fluorinated β-Ga2O3(010), with 2.9 terminal F and 8.7 bridging F per nm², surface Ga atom (bonded to 3 O and F; 3.0 Å below the surface's top heavy atom; one of 4 alike)
functional: HSE06 ΔSCF on r2SCAN+rVV10 geometries
remark: its lab check passed, but had no case like this; the surface is metastable, as it has a lower form
Ga 2p3/2 CLS relative to the substrate component: 0.33 eV

pristine surface of amorphous InGaZnO4, surface Ga atom (bonded to 3 O, and to Cl of the adsorbate; 1.1 Å below the adsorbate-free surface's top heavy atom) beside reacted SiHCl3 (split into Cl2HSi (on O and Zn) and Cl (on Ga)), surface concentration Γ = 0.86 nm⁻²
functional: r2SCAN ΔSCF on r2SCAN+rVV10 geometries
remark: its lab check passed, but had no case like this; one small patch, and a learned potential made the glass; other products may be lower
Ga 2p3/2 CLS relative to the substrate component: 0.70 eV
initial-state term of ΔE_B(Ga 2p3/2) relative to the substrate line: 0.40 eV
Ga 2p3/2 XPS shift due to final-state effects, measured from the substrate's own peak: 0.30 eV